First-principles data

tetragonal Pb₂SeS (P4/mmm) | PBEsol | ρ_calc 8.030 g/cc | mean NN distance 3.006 Å | average nearest-neighbor distance around Se (CN = 6) 3.006 Å | average nearest-neighbor distance around S (CN = 6) 3.006 Å